Simulation summary

Q: What does HSE06+D3 give for WS2 in P-62c (remark: with a line 82% as strong at 375 cm⁻¹)?
A: The strongest Raman line above 50 cm⁻¹ in HSE06 is 452 cm⁻¹.